Relaxed structures from a DFT study of interstitial Cu at the Al core of the perfect 60° dislocation in AlAs (F-43m)

They can include metastable forms and reference structures, such as a clean host or a free molecule. Learned potentials proposed many of the starting structures, and made any amorphous part.

The defect in the dipole's cell (Al288As288Cu, charge +3, net moment 2 μB), relaxed in r2SCAN:
577
Lattice="18.933 -19.7561 -0.9002 22.6942 19.7561 0.4501 0 0 16.0645" pbc="T T T"
As 24.852 -0.422 -0.242
As 23.028 -3.697 -0.005
Al 18.335 -2.866 -0.019
Al 25.338 -2.859 0
Al 23.197 -6.163 0.128
As 16.085 -3.733 0.077
As 20.668 -16.871 0.206
Al 23.035 -16.027 0.202
As 23.203 -13.562 0.23
Al 25.559 -12.764 0.245
As 25.618 -10.275 0.219
Al 20.946 -9.447 0.216
As 20.887 -6.983 0.152
As 27.963 -6.92 0.187
Al 16.271 -6.186 0.22
Al 30.297 -6.01 0.249
As 30.317 -3.442 0.167
Al 16.159 -16.039 0.275
As 16.299 -13.588 0.329
Al 18.603 -12.739 0.264
As 18.64 -10.281 0.265
Al 27.958 -9.439 0.259
As 11.169 -0.682 0.344
Al 14.079 -9.508 0.38
As 14.02 -7.081 0.376
Al 11.63 -3.07 0.405
Cu 31.174 0.921 0.42
As 11.785 -10.306 0.511
Al 32.813 -2.798 0.452
Al 9.453 -6.395 0.62
As 40.484 -0.44 0.597
As 7.134 -7.068 0.726
As 9.444 -4.002 0.747
Al 35.939 0.51 0.68
As 33.398 -0.341 0.758
As 36.527 2.897 0.794
Al 5.146 -2.85 0.87
Al 34.504 7.04 0.901
Al 8.15 0.363 1.004
Al 1.225 0.451 1.042
As 30.022 2.978 1.039
Al 32.241 3.951 0.95
As 32.183 6.343 0.998
As 5.737 -0.431 1.056
As 8.852 2.761 1.126
Al 29.841 10.275 1.102
As 11.33 6.026 1.247
Al 27.571 7.081 1.16
As 13.674 9.462 1.25
As 27.541 9.5 1.196
Al 11.35 3.492 1.268
As 25.324 6.186 1.299
Al 13.667 6.948 1.309
As 20.681 9.453 1.331
Al 16.023 10.28 1.312
Al 22.987 10.291 1.298
As 23.042 12.75 1.328
As 16.089 12.766 1.31
Al 18.45 13.567 1.349
Al 25.346 13.602 1.283
As 16.256 2.859 1.446
Al 25.454 3.744 1.365
As 18.414 6.163 1.375
Al 20.724 6.992 1.362
As 18.655 16.033 1.405
As 25.525 16.059 1.363
Al 21.033 16.882 1.411
As 23.214 2.861 1.465
Al 18.57 3.701 1.467
As 14.431 -0.501 1.603
As 21.349 -0.436 1.724
Al 16.69 0.415 1.655
Al 23.611 0.425 1.705
As 28.34 -0.318 1.783
As 19.516 -3.708 2.01
Al 21.799 -2.874 1.972
As 26.63 -3.634 2.052
Al 14.935 -2.91 2.078
Al 28.974 -2.748 2.133
Al 19.561 -16.027 2.223
Al 22.057 -12.731 2.239
As 22.111 -10.264 2.225
Al 24.44 -9.445 2.218
As 17.424 -7.005 2.228
As 24.407 -6.966 2.15
Al 19.708 -6.165 2.152
Al 26.734 -6.123 2.175
As 17.232 -16.901 2.264
As 19.731 -13.568 2.264
As 29.123 -10.317 2.283
Al 17.497 -9.458 2.277
As 31.481 -6.888 2.28
Al 15.204 -12.742 2.352
As 15.212 -10.306 2.378
Al 12.873 -6.324 2.402
Al 33.863 -6.139 2.409
As 12.769 -3.902 2.374
As 34.028 -3.65 2.441
Al 10.629 -9.549 2.539
Al 36.469 -2.871 2.512
As 10.599 -7.144 2.601
As 37.036 -0.443 2.612
Al 39.416 0.428 2.606
Al 30.081 1.064 2.737
Al 6.036 -6.236 2.756
Al 8.405 -3.143 2.782
Al 35.546 3.8 2.839
As 6.1 -3.797 2.859
Al 32.668 0.739 2.911
As 35.597 6.221 2.898
As 2.302 -0.41 3.047
As 33.239 3.092 2.958
Al 31.04 7.1 3.026
As 8.893 -0.732 3.072
Al 4.677 0.454 3.068
As 5.242 2.879 3.107
Al 7.667 3.641 3.13
Al 28.761 3.881 3.105
As 28.753 6.287 3.123
As 30.993 9.506 3.088
As 7.786 6.127 3.157
Al 10.155 6.917 3.233
Al 12.509 10.336 3.24
Al 26.407 10.304 3.222
As 12.664 2.792 3.332
As 14.89 6.151 3.339
Al 24.171 7.011 3.312
As 17.196 9.457 3.329
As 24.122 9.459 3.299
Al 19.527 10.277 3.341
As 26.43 12.743 3.276
Al 21.921 13.581 3.347
As 26.601 2.873 3.365
Al 15.017 3.678 3.421
As 21.89 6.163 3.374
Al 17.226 6.983 3.373
As 19.592 12.744 3.356
As 22.128 16.041 3.412
Al 24.465 16.915 3.388
Al 13.232 0.398 3.524
As 19.769 2.865 3.496
Al 22.049 3.709 3.462
As 17.888 -0.433 3.705
Al 20.162 0.422 3.703
Al 26.99 0.44 3.71
As 24.77 -0.452 3.758
As 11.156 -0.828 3.903
As 23.015 -3.711 4.01
Al 18.342 -2.867 4
Al 25.323 -2.875 4.017
Al 23.19 -6.172 4.144
As 16.097 -3.741 4.097
As 20.669 -16.871 4.224
Al 23.036 -16.027 4.218
As 23.205 -13.561 4.246
As 25.622 -10.273 4.234
Al 20.943 -9.451 4.231
As 20.881 -6.989 4.168
As 27.975 -6.912 4.202
Al 16.272 -6.192 4.238
As 30.373 -3.423 4.182
Al 16.158 -16.049 4.288
As 16.301 -13.597 4.343
Al 25.561 -12.763 4.259
Al 18.602 -12.742 4.28
As 18.637 -10.284 4.28
Al 27.963 -9.434 4.273
Al 30.314 -5.996 4.264
Al 14.076 -9.504 4.401
As 14.018 -7.076 4.403
Al 11.607 -3.18 4.402
As 11.782 -10.301 4.529
Al 32.923 -2.784 4.463
Al 9.443 -6.414 4.634
As 40.473 -0.434 4.617
As 7.125 -7.08 4.741
As 33.721 -0.418 4.724
Al 36.06 0.427 4.663
As 9.403 -4.023 4.759
As 36.548 2.853 4.811
Al 5.152 -2.851 4.897
Al 34.492 7.046 4.925
Al 32.182 3.975 4.982
As 32.167 6.365 5.026
As 5.739 -0.426 5.088
Al 8.143 0.386 5.105
Al 1.217 0.452 5.057
As 8.855 2.775 5.148
As 29.91 3.137 5.089
Al 29.837 10.263 5.12
Al 27.587 7.049 5.176
As 27.543 9.475 5.204
Al 11.357 3.51 5.308
As 11.33 6.035 5.266
As 25.329 6.18 5.309
Al 13.67 6.951 5.328
As 13.675 9.465 5.266
As 20.682 9.453 5.349
Al 16.023 10.285 5.329
Al 22.988 10.291 5.316
As 16.086 12.773 5.327
As 23.043 12.75 5.346
Al 25.347 13.603 5.301
Al 25.457 3.739 5.374
As 18.415 6.161 5.393
Al 20.726 6.991 5.38
Al 18.446 13.573 5.366
As 18.649 16.042 5.422
As 25.529 16.061 5.384
Al 21.028 16.887 5.427
As 16.256 2.856 5.464
As 23.216 2.858 5.481
Al 18.572 3.699 5.485
As 14.4 -0.506 5.604
Al 30.378 0.798 5.606
As 28.273 -0.367 5.73
Al 16.668 0.409 5.664
Al 23.614 0.423 5.741
As 21.352 -0.437 5.75
As 19.517 -3.71 6.03
Al 21.799 -2.876 5.991
As 26.617 -3.656 6.063
Al 14.923 -2.914 6.077
Al 28.958 -2.763 6.106
Al 19.56 -16.029 6.242
As 22.109 -10.268 6.241
Al 24.437 -9.452 6.234
As 17.425 -7.007 6.246
As 24.402 -6.975 6.165
Al 19.708 -6.167 6.169
Al 26.728 -6.136 6.189
As 17.234 -16.903 6.282
As 19.731 -13.57 6.28
Al 22.056 -12.734 6.255
As 29.123 -10.314 6.299
Al 17.496 -9.461 6.294
As 31.482 -6.887 6.298
Al 15.199 -12.751 6.362
As 15.213 -10.314 6.391
Al 12.865 -6.3 6.423
Al 33.865 -6.142 6.435
As 12.749 -3.872 6.41
As 34.037 -3.662 6.488
Al 36.473 -2.869 6.543
Al 10.629 -9.544 6.558
As 10.598 -7.138 6.619
As 37.061 -0.45 6.677
Al 39.425 0.423 6.652
Al 32.67 0.674 6.681
Al 6.044 -6.228 6.772
Al 8.436 -3.113 6.812
Al 35.513 3.78 6.825
As 6.128 -3.787 6.879
As 33.218 3.048 6.938
As 35.596 6.205 6.904
As 9.077 -0.743 7.074
As 2.288 -0.409 7.063
Al 4.657 0.457 7.089
As 5.241 2.879 7.124
Al 31.027 7.107 7.058
As 30.994 9.513 7.111
Al 7.666 3.649 7.153
Al 28.749 3.889 7.151
As 7.786 6.133 7.175
As 28.742 6.299 7.175
Al 26.415 10.298 7.233
As 12.671 2.758 7.343
Al 10.155 6.922 7.253
Al 24.18 7.008 7.328
As 17.194 9.457 7.345
As 24.128 9.457 7.314
Al 12.509 10.339 7.256
As 26.439 12.741 7.29
As 26.59 2.897 7.391
Al 15.009 3.669 7.436
As 14.89 6.146 7.356
As 21.895 6.163 7.39
Al 17.224 6.982 7.389
Al 19.525 10.278 7.357
As 19.589 12.745 7.372
Al 21.918 13.581 7.363
As 22.121 16.042 7.428
Al 24.457 16.914 7.403
Al 13.188 0.324 7.548
As 19.773 2.866 7.515
Al 22.056 3.709 7.48
As 17.879 -0.432 7.715
Al 20.157 0.421 7.719
Al 27.072 0.498 7.705
As 24.841 -0.431 7.771
As 23.022 -3.703 8.026
Al 18.334 -2.867 8.014
Al 25.331 -2.866 8.029
As 16.084 -3.734 8.11
As 20.671 -16.872 8.241
Al 23.037 -16.028 8.236
Al 20.943 -9.451 8.247
As 20.884 -6.987 8.184
As 27.97 -6.919 8.218
Al 23.193 -6.168 8.158
As 30.349 -3.428 8.182
Al 16.141 -16.053 8.295
As 23.205 -13.562 8.263
Al 25.56 -12.764 8.277
Al 18.598 -12.745 8.294
As 18.637 -10.286 8.296
As 25.62 -10.275 8.252
Al 27.961 -9.437 8.29
Al 16.27 -6.187 8.252
Al 30.306 -5.994 8.276
As 16.296 -13.6 8.357
Al 14.077 -9.51 8.411
As 14.02 -7.082 8.408
Al 11.63 -3.069 8.437
As 11.167 -0.681 8.375
As 11.784 -10.308 8.542
Al 32.882 -2.763 8.475
Al 9.452 -6.393 8.653
As 33.55 -0.357 8.697
As 40.489 -0.44 8.653
Al 35.954 0.438 8.665
As 7.134 -7.066 8.759
As 9.444 -4.001 8.779
As 36.525 2.852 8.809
Al 5.144 -2.85 8.903
Al 34.493 7.037 8.93
Al 8.146 0.363 9.037
Al 32.189 3.939 8.976
As 32.177 6.338 9.034
As 5.733 -0.431 9.091
Al 1.225 0.451 9.086
As 29.929 3.114 9.106
Al 29.84 10.276 9.138
As 8.851 2.761 9.159
Al 27.585 7.071 9.206
As 27.543 9.494 9.231
Al 11.349 3.493 9.301
As 11.33 6.026 9.279
As 25.332 6.184 9.333
Al 13.667 6.948 9.341
As 13.674 9.463 9.282
Al 16.022 10.281 9.347
Al 22.99 10.29 9.331
As 16.088 12.766 9.348
Al 25.347 13.598 9.314
Al 25.459 3.741 9.405
As 18.417 6.165 9.409
Al 20.729 6.993 9.396
As 20.683 9.455 9.364
As 23.041 12.75 9.361
Al 18.448 13.569 9.387
As 18.653 16.034 9.449
As 25.523 16.057 9.396
As 16.259 2.86 9.48
As 23.22 2.858 9.503
Al 18.575 3.703 9.501
Al 21.029 16.884 9.45
As 14.432 -0.499 9.635
Al 16.692 0.416 9.689
Al 23.635 0.423 9.741
As 21.365 -0.434 9.761
As 28.258 -0.376 9.769
As 19.517 -3.707 10.042
Al 21.8 -2.873 10.004
Al 30.235 0.918 10.033
As 26.617 -3.657 10.078
Al 14.936 -2.908 10.111
Al 28.959 -2.772 10.123
Al 24.436 -9.451 10.249
As 24.4 -6.974 10.181
Al 19.709 -6.164 10.184
Al 26.726 -6.137 10.203
As 17.225 -16.904 10.289
Al 19.554 -16.029 10.253
As 19.728 -13.57 10.295
Al 22.053 -12.735 10.271
As 22.108 -10.268 10.257
As 29.122 -10.318 10.315
Al 17.497 -9.458 10.308
As 17.425 -7.005 10.259
As 31.478 -6.888 10.311
Al 15.202 -12.744 10.376
As 15.213 -10.307 10.408
Al 12.875 -6.322 10.433
Al 33.859 -6.137 10.447
As 12.77 -3.9 10.406
As 34.021 -3.652 10.492
Al 10.631 -9.546 10.569
As 10.601 -7.141 10.633
Al 36.459 -2.869 10.557
As 37.008 -0.441 10.668
Al 39.392 0.426 10.656
Al 32.635 0.707 10.739
Al 6.036 -6.235 10.789
Al 8.405 -3.143 10.814
Al 35.531 3.789 10.832
As 6.101 -3.796 10.891
As 35.6 6.213 10.918
As 33.24 3.061 10.954
As 8.893 -0.732 11.104
As 2.298 -0.41 11.091
Al 4.673 0.454 11.106
As 5.24 2.878 11.142
Al 28.785 3.901 11.14
Al 31.035 7.103 11.059
As 30.997 9.51 11.123
Al 7.666 3.641 11.164
As 7.786 6.126 11.19
As 28.747 6.306 11.2
Al 10.154 6.917 11.265
Al 24.178 7.009 11.346
As 24.125 9.458 11.332
Al 12.507 10.338 11.271
Al 26.411 10.3 11.257
As 26.432 12.74 11.308
As 12.664 2.794 11.364
As 26.619 2.903 11.413
As 14.89 6.152 11.371
As 21.895 6.162 11.407
Al 17.226 6.984 11.405
As 17.195 9.459 11.364
Al 19.527 10.279 11.374
As 19.59 12.746 11.393
Al 21.92 13.581 11.381
Al 24.462 16.914 11.422
As 19.776 2.866 11.531
Al 15.017 3.679 11.453
Al 22.058 3.708 11.499
As 22.125 16.042 11.451
Al 13.232 0.399 11.556
As 17.896 -0.43 11.738
Al 20.173 0.423 11.736
Al 27.052 0.491 11.737
As 24.828 -0.433 11.797
As 11.157 -0.827 11.934
As 23.021 -3.702 12.041
Al 18.345 -2.864 12.032
Al 25.33 -2.867 12.043
As 16.099 -3.738 12.13
As 20.884 -6.985 12.199
As 27.966 -6.922 12.234
Al 23.193 -6.167 12.174
As 30.338 -3.44 12.204
As 20.66 -16.872 12.257
Al 16.156 -16.048 12.309
Al 23.03 -16.029 12.251
As 23.202 -13.564 12.278
Al 25.558 -12.766 12.291
Al 18.601 -12.741 12.309
As 18.638 -10.282 12.312
As 25.618 -10.277 12.267
Al 20.944 -9.449 12.263
Al 27.959 -9.441 12.305
Al 16.274 -6.19 12.269
Al 30.301 -6.006 12.293
As 16.3 -13.596 12.371
Al 14.08 -9.501 12.43
As 14.02 -7.074 12.434
Al 11.609 -3.179 12.434
Al 32.859 -2.809 12.494
As 11.787 -10.299 12.557
Al 9.445 -6.413 12.666
As 33.558 -0.398 12.691
As 40.447 -0.431 12.668
Al 35.969 0.448 12.686
As 7.127 -7.078 12.774
As 9.405 -4.022 12.791
As 36.541 2.859 12.819
Al 5.154 -2.851 12.929
Al 34.501 7.048 12.941
Al 32.209 3.962 12.977
As 32.182 6.355 13.047
As 5.743 -0.427 13.12
Al 8.145 0.386 13.137
Al 1.202 0.452 13.099
As 29.956 3.115 13.124
As 8.855 2.775 13.18
Al 27.587 7.064 13.226
Al 29.84 10.266 13.152
Al 11.357 3.51 13.34
As 11.33 6.036 13.298
As 13.673 9.466 13.298
As 27.542 9.487 13.251
Al 22.989 10.29 13.347
Al 25.348 13.602 13.332
Al 25.469 3.744 13.416
As 18.414 6.161 13.424
As 25.332 6.185 13.351
Al 13.669 6.952 13.36
Al 20.725 6.991 13.409
As 20.683 9.452 13.38
Al 16.021 10.287 13.364
As 23.045 12.748 13.377
As 16.082 12.777 13.365
Al 18.443 13.576 13.404
As 25.531 16.06 13.415
As 16.256 2.856 13.495
As 23.229 2.861 13.521
Al 18.571 3.699 13.515
As 18.639 16.046 13.468
Al 21.019 16.887 13.466
As 14.4 -0.506 13.635
Al 16.668 0.409 13.694
As 21.372 -0.431 13.784
As 28.29 -0.364 13.798
Al 23.639 0.427 13.77
Al 21.806 -2.871 14.023
As 19.522 -3.704 14.062
As 26.616 -3.652 14.094
Al 14.924 -2.914 14.109
Al 28.956 -2.771 14.148
As 24.401 -6.972 14.197
Al 19.713 -6.162 14.201
Al 26.727 -6.135 14.219
Al 30.224 0.973 14.173
As 17.217 -16.9 14.314
Al 19.552 -16.029 14.274
As 19.726 -13.57 14.312
Al 22.053 -12.734 14.287
As 22.108 -10.267 14.273
As 29.121 -10.316 14.332
Al 17.503 -9.453 14.326
Al 24.436 -9.451 14.266
As 17.429 -7.001 14.278
As 31.475 -6.888 14.33
Al 15.216 -12.735 14.392
As 15.22 -10.302 14.423
As 12.75 -3.872 14.442
Al 12.867 -6.299 14.454
Al 33.855 -6.136 14.47
As 34.004 -3.643 14.526
Al 10.634 -9.544 14.587
Al 36.445 -2.867 14.582
As 10.6 -7.138 14.651
As 36.953 -0.427 14.721
Al 39.372 0.432 14.689
Al 32.813 0.745 14.694
Al 6.045 -6.226 14.805
Al 8.438 -3.112 14.844
Al 35.578 3.821 14.841
As 6.13 -3.786 14.911
As 35.611 6.237 14.932
As 33.286 3.106 14.956
As 9.08 -0.743 15.105
As 2.293 -0.411 15.091
Al 4.66 0.457 15.119
Al 31.042 7.106 15.076
As 30.999 9.511 15.141
As 5.24 2.879 15.155
Al 7.665 3.649 15.185
Al 28.793 3.894 15.156
As 7.785 6.133 15.207
As 28.757 6.299 15.223
Al 10.154 6.921 15.286
As 24.125 9.46 15.347
Al 12.507 10.337 15.289
Al 26.409 10.311 15.269
As 26.438 12.75 15.324
As 12.671 2.757 15.374
As 26.626 2.91 15.434
As 14.889 6.146 15.387
As 21.89 6.164 15.421
Al 17.223 6.98 15.42
Al 24.172 7.011 15.359
As 17.194 9.455 15.376
Al 19.525 10.275 15.388
As 19.591 12.742 15.403
Al 21.921 13.579 15.393
Al 24.46 16.913 15.434
As 19.77 2.866 15.545
Al 15.008 3.669 15.467
Al 22.052 3.71 15.509
As 22.126 16.039 15.457
Al 13.188 0.324 15.579
As 17.878 -0.432 15.743
Al 20.155 0.421 15.745
Al 27.082 0.506 15.775
